PBEsol on rescaled r²SCAN geometries run on TiSi₂ in Fddd, No. 70, free-standing (111) slab, 0.87 nm thick,, a < b < c setting, 14 atomic layers, Si-terminated on both faces with the cut 0.28 Å above the next Si layer, ordered O adlayer of 4.4 atoms/nm² on the top face (remark: partly reconstructed from the ideal cut) finished: DOS(EF) normalised by the number of atoms in the conductor = 0.532 states/(eV atom)
LDA on PBEsol geometries run on HfN in Fm-3m, randomly placed F atoms on N sites, 12.0 per 100 lattice sites, or 24% of the N sites (remark: the lattice partly rebuilt itself on relaxing; a cell changed shape, which a film might not allow) finished: electronic density of states at the Fermi energy, N(EF) = 0.32 states/(eV atom)